Calculated properties

crystal; space group; case; method; remark; result
RbK2Cu3Sb2; R-3m; -; PET-MAD-S 1.6 (machine-learned potential); -; compression modulus 21 GPa
SrCu2Se2; P-3m1, trigonal; -; r²SCAN; -; E_form -0.98 eV/atom
PbAl2ZrO6; R32; -; GGA-PBEsol; -; CBM effective mass 1.31 m₀
CdRhSr2N; P4/mmm, tetragonal; -; vdW-DF-cx; -; average volume per atom 22.1 A^3/atom
IrRhBaSi2; I-4m2, tetragonal; -; RPA@r2SCAN; -; E_form -0.81 eV/atom
SnZn2GeAsSb3; P1, triclinic; under 0.5 GPa; r²SCAN; -; theoretical energy gap 0.18 eV
Mg2ZnAl; P21/m; P21/m order with 0% unlike pairs; r2SCAN-L; doubtful: it includes the strain energy of another functional's geometry; ΔE relative to the Amm2 configuration 11.71 meV atom⁻¹
Hf2Te; C2/m, monoclinic; +3% isotropic strain within the (001) plane; GGA-PBEsol; -; theoretical energy gap 0.00 eV